Simulation summary

monoclinic Bi$_2$Sb$_2$STe$_5$ (space group Cm), neutral Sb antisite on the Te site (Sb$_{Te}$) (site 5 of 5), 30 atoms per supercell, pure elements as reference; MACE-MPA-0+D3(BJ) (machine-learned potential); defect formation enthalpy ΔH$_f$: 0.4 eV
rhombohedral strontium hafnate (space group R$\bar{3}$c), neutral Hf antisite on the Sr site (Hf$_{Sr}$), 40 atoms per supercell, pure elements as reference; DFT-r2SCAN; defect formation enthalpy ΔH$_f$: 4.9 eV
orthorhombic W$_2$TiMoSe$_8$ (space group Pmm2), neutral Se vacancy (V$_{Se}$) (next to 2 Ti and 1 W), 24 atoms per supercell, pure elements as reference; vdW-DF-cx (remark: doubtful: it includes the strain energy of another functional's geometry); defect formation enthalpy ΔH$_f$: 2.2 eV
Ti2Si (space group P31m), neutral H interstitial, 27-atom cell, Si-rich; DFT-r2SCAN; defect formation enthalpy ΔH$_f$: -0.5 eV
monoclinic Li$_3$LuBr$_6$ (space group C2), neutral Lu vacancy (V$_{Lu}$), 50 atoms per supercell, pure elements as reference; rev-vdW-DF2 (remark: doubtful: it includes the strain energy of another functional's geometry); defect formation enthalpy ΔH$_f$: 10.2 eV
monoclinic KCN$_4$HO$_5$ (space group Cc), neutral N vacancy (V$_{N}$) (site 3 of 4), 24 atoms per supercell, pure elements as reference; DFT-PBEsol; defect formation enthalpy ΔH$_f$: 2.1 eV
orthorhombic In$_7$P$_3$As$_4$ (space group Imm2), neutral In vacancy (V$_{In}$) (site 4 of 4), 28 atoms per supercell, pure elements as reference; DFT-HSE06 (remark: doubtful: it includes the strain energy of another functional's geometry); defect formation enthalpy ΔH$_f$: 4.8 eV
Zr6C5O (space group C2/m), neutral C vacancy (site 2 of 3), 36-atom cell, from the pure elements; r2SCAN+SOC (remark: doubtful: it includes the strain energy of another functional's geometry); defect formation enthalpy ΔH$_f$: 1.9 eV
rhombohedral Be$_{17}$Ta$_2$ (space group R$\bar{3}$m), neutral Ta vacancy (V$_{Ta}$), supercell size: 38 atoms, chemical potential limit: Be-rich; DFT-HSE06 (remark: doubtful: it includes the strain energy of another functional's geometry); defect formation enthalpy ΔH$_f$: 1.8 eV
cubic IrGe$_2$ (space group Fm$\bar{3}$m), neutral Ir vacancy (V$_{Ir}$), supercell size: 24 atoms, chemical potential limit: Ge-rich; DFT (LDA) (remark: doubtful: it includes the strain energy of another functional's geometry); defect formation enthalpy ΔH$_f$: 1.4 eV
trigonal LuPtSn (space group P31m), neutral Lu vacancy (V$_{Lu}$), 27 atoms per supercell, pure elements as reference; DFT-r2SCAN; defect formation enthalpy ΔH$_f$: 3.5 eV
rhombohedral Zr$_3$TaTe$_8$ (space group R$\bar{3}$m), neutral Zr vacancy (V$_{Zr}$), 24 atoms per supercell, pure elements as reference; rVV10; defect formation enthalpy ΔH$_f$: 3.9 eV
Cd3STe2 (space group P3m1), neutral Te vacancy (site 4 of 4), 48-atom cell, from the pure elements; MACE-MPA-0 (machine-learned potential); defect formation enthalpy ΔH$_f$: 2.6 eV
orthorhombic Ag$_{14}$SnGe (space group Amm2), neutral Ag vacancy (V$_{Ag}$) (site 4 of 7), 32 atoms per supercell, pure elements as reference; DFT-HSE06 (remark: doubtful: it includes the strain energy of another functional's geometry); defect formation enthalpy ΔH$_f$: 0.7 eV
orthorhombic Cs$_4$Au$_2$AsBi (space group Amm2), neutral As vacancy (V$_{As}$), 32 atoms per supercell, pure elements as reference; AM05 (remark: doubtful: it includes the strain energy of another functional's geometry); defect formation enthalpy ΔH$_f$: 2.6 eV
Ga2AlPSb2 (space group P1), neutral Al-on-Ga antisite (site 3 of 4), 36-atom cell, from the pure elements; vdW-DF-cx (remark: doubtful: it includes the strain energy of another functional's geometry); defect formation enthalpy ΔH$_f$: -0.3 eV